DFT results

According to rev-vdW-DF2//r²SCAN+rVV10, the etch step *Al + *NH2 + HI(g) → *Al-I + NH3(g) (HI turning NH2 into NH3) on AlN(0001) with 0.75 ML NH$_2$ and 0.25 ML NH$_3$ on the top-layer Al sites (A$_{cell}$ = 1.00 nm²) (remark: not checked against measurements; a better way to the gas may need less; other bonds change too; the polar slab has an unscreened field) has a desorption energy E$_{des}$ of the volatile product of 1.74 eV. According to DD-PBE0 on HSE06 geometries, B$_{Si}$–O$_{N}$ in beta-N$_4$Si$_3$ (charge -1, spin 1/2, on the N site with 3 Si at a mean 1.74 Å, about C1 symmetry, nucleus: Si with 4 N at 1.72 to 1.76 Å, 3.1 Å from the atom with the most spin) (remark: this charge is never the stable one; the isotropic part lacks core polarization) has an isotropic part of the ²⁹Si hyperfine tensor of -87.7 MHz and an anisotropic ²⁹Si hyperfine constant b (A∥ = a + 2b) of -3.94 MHz. According to ωB97M-V//ωB97X-D3(BJ), gaseous Te(CF3)Cl (name: chloro(trifluoromethyl)tellurium) (remark: not checked against measurements) has a VIE of 9.24 eV, an ionization energy (adiabatic) of 9.09 eV, a vertical EA of 0.92 eV and an adiabatic electron affinity of 2.04 eV. At the rev-vdW-DF2 level, an ordered monolayer of the phosphonic acid C12H27O3P (R-PO(OH)2 → RPO3* + H2, R = dodecyl) on pristine W(110) (4.04 × 10¹⁴ molecules/cm², 2 per cell) (remark: this kind of calculation missed its lab check) shows a monolayer thickness (top atom of the uncoated surface to top atom of the molecules, excluding H) of 14.3 Å.